Calculated properties

| Crystal | Case | Method | Remark | Change in adsorption energy from the clean surface (positive if weaker) [eV] |
|---|---|---|---|---|
| N₂(ads) on Mo(110) precovered with cyclopentadienyl (Cp) groups at 2.3 per nm² | 1.75 nm² cell | rev-vdW-DF2 | this method missed its lab check on clean surfaces; the clean surface's cell may differ in width | -0.01 |
| OOH on Ru(0001) + 3.1 Me-amd/nm² precoverage | 1.59 nm² cell, Me-amd: N,N'-dimethylacetamidinate | rev-vdW-DF2 | this method missed its lab check on clean surfaces; an adsorbed state may be short-lived; a bond is so stretched that an adsorbate may be little more than its pieces; includes a transfer of charge that depends on the cell, and is probably overstated; the clean surface was searched harder than the layer; the clean surface's cell may differ in width | 0.29 |